Simulation summary

r2SCAN+rVV10 gives the reaction Ti-O + H2O → Ti-OH + H-O of one molecule with one Ti-O bond in TiSi2O6 in the amorphous state (at one 1.8 Å bond picked as typical, with the attacked Ti bonded to 5 O, and the leaving O to 1 Si and 1 Ti at an angle of 123° to the bond, with the molecule beside it, before it reacts) (remark: a learned potential made the glass; other bonds change too) a partial charge of the attacked titanium from Bader analysis of 2.31 e, an AIM charge on the departing oxygen atom of -1.36 e, a Bader charge on the O atom of the molecule of -1.30 e and a Bader charge on the transferred H atom of 0.67 e.